Simulation summary

Formula  Space group  System  Theory  Remark  Conduction-band effective mass [m₀]
monoclinic C10H4N4S4  P21/c  -  r2SCAN+rVV10  -  2.92
Sr3NiN2O  P4/mmm  +1.5% biaxial strain in the (001) plane, other dimensions held  DFT-PBEsol  doubtful: the gap is so narrow that the bands may be inverted  2.89